Within LAK on r²SCAN geometries, a Ga atom (bonded to 5 O at 1.82 to 2.17 Å) in In-Ga-O in the amorphous phase (In:Ga at. ratio 1:5) (melt-quench model no. 7, without defects) (remark: such values missed their lab check; a learned potential made the glass) is found to have a ⁷¹Ga quadrupolar coupling constant C_Q of 12.8 MHz.
A Ga atom (bonded to 4 O at 1.81 to 1.90 Å) in Ga-Zn-O in the amorphous phase (Ga:Zn at. ratio 1:1) (melt-quench model no. 6, without defects) was studied in LAK on r²SCAN geometries (remark: such values missed their lab check; a learned potential made the glass), where its ⁷¹Ga quadrupolar coupling constant C_Q equals -15.0 MHz.
Within LAK on r²SCAN geometries, a Ga atom (bonded to 4 O; 3.50 Å from the defect) (the higher in coupling of 2 such) at an O vacancy holding two H (charge +2; as one H on metal and a hydroxyl; the missing O was bonded to 2 In and 1 Ga; nearest metals Ga at 1.9 Å, In at 2.7 Å, Ga at 3.0 Å, Ga at 3.2 Å and In at 3.4 Å) in In-Ga-O in the amorphous phase (In:Ga at. ratio 1:2) (remark: such values missed their lab check; a learned potential made the glass) is found to have a ⁷¹Ga quadrupolar coupling constant C_Q of 18.0 MHz.
Within r²SCAN with semicore states, a Ga atom (bonded to 5 O at 1.87 to 2.09 Å) in Ga-Zn-O in the amorphous phase (Ga:Zn at. ratio 5:1) (melt-quench model no. 3, without defects) (remark: such values missed their lab check; a learned potential made the glass) is found to have a ⁷¹Ga quadrupolar coupling constant C_Q of 17.2 MHz.